First-principles data

c-Zr3N4 (I-43d, #220), N vacancy | r2SCAN with HSE06 band edges (remark: further charges may be stable) | N_unpaired (q = +3): 0.00 | N_unpaired (q = +2): 1 | N_unpaired (q = +1): 0.00